First-principles data

We ran HSE06 on r2SCAN geometries on an O atom (bonded to 2 In and 2 Ga; 3.93 Å from the defect) at an O vacancy holding one H (charge -1; as H on metal; the missing O was bonded to 3 In; nearest metals In at 1.9 Å, In at 2.0 Å, In at 2.4 Å, In at 3.0 Å and Ga at 3.5 Å) in amorphous In-Ga-Zn oxide (In:Ga:Zn = 3:2:1) (remark: such values missed their lab check; a learned potential made the glass; metals trap two of the electrons, and in HSE06 such forms are almost never as stable as charge +1) and found that its oxygen-17 quadrupolar coupling C_Q is 2.51 MHz.